the reaction Ti(NH3)Br2* → Ti(HBr)(NH2)Br* on N/Ti-terminated TiN(100) was studied in rev-vdW-DF2, where its TS N···H distance (bond cleavage) equals 2.36 angstrom, its Br–H distance in the transition state, forming bond equals 1.44 angstrom, its rigid-slab imaginary frequency at the first-order saddle point, given as a positive number equals 296 cm⁻¹, its transition-state net Bader charge of the adsorbate equals -0.07 e and its ZPE difference between transition state and initial state equals -0.18 eV.